Simulation summary

Task: estimate the HSE06 (relaxed in HSE06) result for H_i in amorphous InGaZnO$_{4}$ with a low mass density of 4.75 g/cm³ (mean of the values at the individual sites) (remark: a learned potential made the glass; not checked against measurements; the RPA puts such levels lower in energy).
Answer: transition level below conduction band (+1/-1, counting only the hydride at -1) -0.54 eV